Calculated properties

Task: estimate the HSE06 hybrid DFT result for an IrLa2Ca(11-20) slab in R-3m, No. 166 (d_slab = 4.1 Å).
Answer: work function 2.76 eV

Task: estimate the HSE06 hybrid DFT result for a RuLaGe3(100) slab in I4mm, No. 107 (d_slab = 4.4 Å) (remark: doubtful: it includes the strain energy of another functional's geometry).
Answer: surface formation energy 1.25 J/m^2